Calculated properties

r2SCAN+U gives the tin vanadium oxide SnV3O8 (#1) a nearest-neighbour V–O distance of 1.76 Å and a nearest-neighbour Sn–O distance of 2.01 Å.
DFT (r2SCAN) gives the Ca-Y-Rh-Zn compound CaYRh2Zn (#44) a Bader partial charge averaged over Ca sites of 1.31 e, a Bader partial charge averaged over Y sites of 1.63 e, a Bader partial charge averaged over Rh sites of -1.41 e and a Bader partial charge averaged over Zn sites of -0.12 e.
DFT (r2SCAN) gives CaSiN2 (Pbca) a splitting of the top two valence bands of 0.00 eV.
DFT (r2SCAN) predicts that the copper palladium platinum selenide CuPdPtSe4 (#74) has a N(EF) including spin-orbit coupling of 0.47 per eV per atom.